At the rev-vdW-DF2 level, pseudomorphic Mg on bare cubic TaN(100) (remark: the same calculation in r2SCAN+rVV10 missed its lab check on wetting; depends on the slab's thickness, as the crystal is unstable; includes a change of the substrate itself; a soft, vacancy-free slab, unlike the real crystal) shows an energy per atom to add monolayer 1 from the unstrained bulk metal (negative if it wets) of -0.33 eV and a change in surface energy from the first monolayer, against the bulk metal of -0.55 J/m².